Computed values

Compound; Space group; Case; Method; Remark; Result
Hf2AlB6; P6/mmm; (10-10) surface, 9.2 Å film; DFT-r2SCAN; -; "average distance from each atom to its closest neighbor 1.967 Å; distance between the top and bottom atomic planes of the slab 7.856 Å; min. internuclear distance 1.680 Å"
MoCuAl4(1 0 1) surface; P4/mmm; 6.7 Å film; DFT-HSE06; doubtful: it includes the strain energy of another functional's geometry; surface energy σ 0.97 J m⁻²